Q: What does PBEsol give for zinc at the Σ7 (321)[-111] symmetric tilt grain boundary in fcc copper (solute concentration at the boundary of 1 atom/0.96 nm²) (remark: the same calculation in r2SCAN missed its lab check)?
A: The segregation energy from a substitutional site in bulk Cu (negative if bound) (most stable site) is -0.15 eV.